Computed values

Formula; Space group; Case; Theory; Remark; Result; experiment
LaFe2Ga9; P6/mmm; neutral Ga vacancy (10-fold site), 24-atom cell, from the pure elements; hybrid DFT (HSE06); doubtful: it includes the strain energy of another functional's geometry; E_f 1.72 eV; -
In5GaNAs5; P1, #1; neutral As vacancy (VAs) (site 4 of 5), 24-atom host supercell; hybrid DFT (HSE06); doubtful; "M_tot per cell 0.000 μB; maximum site-projected spin moment 0.000 μB"; -
Sc2Ni6Si(100) slab; C2/m, #12; 8.3 Å slab; DFT-PBEsol; -; mean density of states in a window of roughly ±0.2 eV centred on EF 0.675 states/eV per atom; -
NbI5; P21/c; -; SOGGA; doubtful: it includes the strain energy of another functional's geometry; ΔHf -0.65 eV per atom; NbI5 (phase not stated): formation enthalpy -268.6 kJ/mol (298 K)
Y3Sb2S; P-3m1, #164; Ge-for-Sb substitution (GeSb), 1 in every 8 substituted; r2SCAN+rVV10+SOC; -; mean density of states in a window of roughly ±0.4 eV centred on EF 0.248 states/eV per atom; -
InGaSe3; Cc, #9; -; DFT-PBEsol; -; calculated bandgap 0.76 eV; -
CdInAsS; R3m, #160; -; PET-MAD-S 1.6+D3(BJ) (machine-learned potential); -; B0 59 GPa; -
Ti10Ga6C; P-31m; Ge substituting for Ga, 1 in 18; r2SCAN+SOC; -; mean density of states in a window of roughly ±0.4 eV centred on EF 0.836 states/eV per atom; -
ScOsGe; P-62m; neutral Os-on-Ge antisite (next to 6 Os and 3 Sc), 27-atom cell, from the pure elements; DFT-PBEsol; -; E_f 2.64 eV; -
Hf3S3Se2Te; P3m1; neutral Se-on-Te antisite, 36-atom cell, from the pure elements; HSE06+D3(BJ); doubtful: it includes the strain energy of another functional's geometry; E_f -0.82 eV; -
AlVO4; P2/c; Ge substituting for Al, 1 in 4; mTASK; -; calculated energy separation between the highest filled and lowest empty states 0.892 eV; -
Y3SnTe2; C2/c; Se substituting for Te (site 2 of 2), 1 in 12; DFT (r2SCAN); -; energy of substitution -0.70 eV; -
Ni2Se3(0001) slab; R-3c, #167; 7.8 Å slab; hybrid DFT (HSE06); -; calculated bandgap 0.00 eV; -
SrCa3Cu4; P3m1; Ni substituting for Cu (site 2 of 4), 1 in 16; DFT-PBEsol; -; mean density of states in a window of roughly ±0.4 eV centred on EF 0.620 states/eV per atom; -
BaMg2As2; I4/mmm, #139; -; DFT-PBEsol; -; average volume per atom 25.0 Å³ per atom; -
Mo2Pd3(101) slab; I4/mmm, #139; 8.1 Å slab; DFT (LDA); doubtful: it includes the strain energy of another functional's geometry; E_surf 2.98 J m-2; -
Sc6Ag5Cu; Immm, #71; neutral Ag vacancy (VAg) (next to 6 Ag and 8 Sc), 24-atom host supercell; DFT (r2SCAN); -; mean density of states in a window of roughly ±0.4 eV centred on EF 0.859 states/eV per atom; -
Hf4ZrS9Se; P3m1, #156; -; mBEEF; -; "calculated largest Eg near the Fermi energy 0.874 eV; calculated energy separation between the highest filled and lowest empty states 0.874 eV"; -
CoPSe(100) slab; P2_1/c, #14; 16.6 Å slab; DFT (LDA); -; calculated direct gap Eg,dir 0.498 eV; -
BaCaMg; I4mm, #107; -; AM05; -; mean density of states in a window of roughly ±0.4 eV centred on EF 1.121 states/eV per atom; -
Cd4HgZnTe6; Cm; neutral H interstitial, 36-atom cell, from the pure elements; vdW-DF3-opt2; doubtful: it includes the strain energy of another functional's geometry; E_f 1.36 eV; -
Ti5CuAl4(101) slab; P4/mmm, #123; 5.5 Å slab; PET-OMat-S (machine-learned potential); -; E_surf 1.89 J m-2; -
WAl12; Im-3; Cd substituting for Al, 1 in 24; TM; doubtful: it includes the strain energy of another functional's geometry; energy of substitution 0.84 eV; -
L12 MnNi3; -; W-for-Ni substitution (WNi), 1 in every 24 substituted; DFT-PBEsol; -; energy of substitution 0.33 eV; -
LaAgCu; -; (110) slab, slab thickness of about 8 Å, indexed in the ordered cell, La atoms nearest the surface replaced with Sc; DFT-PBEsol; -; workfunction 3.12 eV; -
RhCoNiAl3(11-20) slab; P3m1, #156; 4.1 Å slab; DFT (r2SCAN); -; calculated bandgap 0.00 eV; -
ZrSiC2; P3m1, #156; -; DFT-PBEsol; -; "calculated largest Eg near the Fermi energy 0.839 eV; calculated energy separation between the highest filled and lowest empty states 0.839 eV"; -
Pd13Al9; P-3m1, #164; Pt-for-Pd substitution (PtPd) (site 1 of 4), 1 in every 26 substituted; SCAN+rVV10; -; mean density of states in a window of roughly ±0.4 eV centred on EF 0.300 states/eV per atom; -
Ga3AlPAs3; P3m1; S substituting for P, 1 in 4; vdW-DF-cx; doubtful; "M_tot per cell 0.231 μB; maximum site-projected spin moment 0.030 μB"; -
Ga2Te5; C2/m, #12; -; DFT (LDA); doubtful: it includes the strain energy of another functional's geometry; ΔHf -0.19 eV per atom; -
PbTa2V2O11; R-3m; -; DFT-PBEsol; -; average volume per atom 15.0 Å³ per atom; -
YRh2NiB; P2/m, #10; Ga-for-B substitution (GaB), 1 in every 6 substituted; r2SCAN+rVV10; -; mean density of states in a window of roughly ±0.4 eV centred on EF 0.164 states/eV per atom; -